Calculated properties

Task: estimate the transition-state theory on r2SCAN+rVV10 (no better than guessing on published processes) result for the initial uptake of bis(diethylamino)silane after the inhibitor aniline (100 Pa; a full layer wherever it stays) on W(110) (bare) against a-Si3N4 terminated by NH2 at 4.3 per nm² and NH at 4.3 per nm² (precursor partial pressure 10 Pa) (remark: this method missed its lab check on sticking probabilities; first steps on ideal surfaces, not a film's selectivity; one patch of a glass that a learned potential made; the slab has a lower form; this approach missed its lab check on selectivity; uptake on W(110) may be too high).
Answer: log10 of the uptake rate ratio of W(110) to Si3N4 at 150 °C 13.0, log10 of the uptake rate ratio of W(110) to Si3N4 at 250 °C 11.9 and log10 of the uptake rate ratio of W(110) to Si3N4 at 350 °C 11.2